First-principles data

compound; symmetry; case; expt.; theory; remark; result
Ca6Mg2N(111) slab; Fm-3m, #225; 11.8 Å thick layer; -; r²SCAN; -; electron work function 3.4 eV
Y2ZrRh3; P-3m1, #164; -; -; PBEsol; without LO-TO splitting; highest phonon wavenumber at q = 0 (without LO–TO splitting) 190 cm⁻¹
Rb2Pt4SeS5; Cm; -; -; PET-OMat-S+D3(BJ) (machine-learned potential); -; mean atomic volume 24 Å^3/atom
Zn2SnSiAs4(100) slab; I-42m, #121; 5.7 Å thick layer; -; HSE06; -; calculated lowest direct bandgap 0.914 eV
TaCr3S8; R-3m, #166; neutral Cr interstitial, 24-site supercell, all Δμ = 0 relative to the elemental phases; -; SevenNet-0 (machine-learned potential); -; energy of formation -1.5 eV
Al2SbP; I-42d, #122; -; -; r²SCAN; -; mean atomic volume 26 Å^3/atom
LiTaO3; Cmcm, #63; -; LiTaO3 (hexagonal, R3c): formation enthalpy -1419.2 kJ/mol (298 K); MACE-MPA-0+D3(BJ) (machine-learned potential); -; E_f -2.7 eV/atom
Sc6BiSe3(010) slab; P21/m, #11; 5.8 Å thick layer; -; HSE06; -; electron work function 3.3 eV
PbMn2O6; P-31m; -; -; r²SCAN; not the ground state; E_f -1.7 eV/atom
Pb5SnS2Te4; Pm, #6; neutral S antisite on the Te site (site 1 of 4), supercell of 24 atoms; -; LDA; -; "calculated maximum gap around the Fermi energy 0.345 eV; calculated ε(lowest unoccupied) − ε(highest occupied) 0.345 eV"
FrLuSe2; -; (11-20)-oriented film, ~8 Å thick, indexed on the ordered crystal's axes; -; HSEsol; -; calculated lowest direct bandgap 2.761 eV
GaAl3P2As2; Amm2; Sb substituting for As, 1 in 8; -; DD-r²SCANH; -; "calculated maximum gap around the Fermi energy 1.847 eV; calculated ε(lowest unoccupied) − ε(highest occupied) 1.847 eV"